{"compound": "NbCu2NdSr2O8", "space_group": "#140", "method": "r2SCAN", "single-crystal elastic constant C11 [GPa]": 298, "single-crystal elastic constant C12 [GPa]": 102, "single-crystal elastic constant C13 [GPa]": 78.0, "single-crystal elastic constant C33 [GPa]": 210, "single-crystal elastic constant C44 [GPa]": 60.6, "single-crystal elastic constant C66 [GPa]": 104}